Q: What does r2SCAN+rVV10 on rescaled PBEsol geometries give for a large 1-ML-high island on the (111)-oriented surface of cubic Pt (platinum) (space group Fm-3m) (0 K equilibrium island shape from the energies of the close-packed square-microfaceted A step, the close-packed triangular-microfaceted B step and the open step parallel to [11-2], unreconstructed) (remark: this method missed its lab check; run without spin, though a magnetic state lies lower)?
A: The island aspect ratio (maximum width/minimum width) is 1.15, the proportion of the island's total edge length formed by A-type steps is 24 %, the fraction of the island perimeter occupied by B steps is 76 % and the relative contribution of open step edges parallel to [11-2] to the island's boundary length is 0.0 %.